DFT results

[r²SCAN+rVV10] MoSn2S6 [C2/m], -1% uniaxial strain along [100]: magnetic moment = 0.20 μB per atom
[PET-OMat-S (machine-learned potential)] Mn3NiF8 [P-42m, tetragonal] (remark: doubtful): lowest optical phonon at the zone centre (negative if imaginary) = -84.85 cm⁻¹
[r²SCAN] CsCl (cesium chloride) [P63/mmc, hexagonal]: calculated band gap = 5.05 eV; vs measured: CsCl (CsCl type, Pm-3m): band gap = 8.3 eV (mostly low-temperature values)
[r²SCAN+rVV10] ordered SnS0.25Se1.75 [P3m1, trigonal]: density of states within about 0.4 eV of the Fermi level = 0.344 states/eV per atom
[LDA] InGaNAs [R3m, rhombohedral], pressurized to 2 GPa: density of states within about 0.2 eV of the Fermi level = 0.110 states/eV per atom
[PET-OMat-S (machine-learned potential)] RuSi2 [I4/mmm]: volume = 13.4 Å³ per atom
[RPBE] CrFeHgZn [P4mm, tetragonal] (remark: not the ground state; doubtful: it relaxed to a cell whose proportions differ from the given one's by over 8%): volume = 16.4 Å³ per atom
[PBEsol] Ni2AgCu [Fm-3m, cubic] (remark: doubtful): density of states within about 0.2 eV of the Fermi level = 1.230 states/eV per atom, spin polarisation near the Fermi level = -49.76 %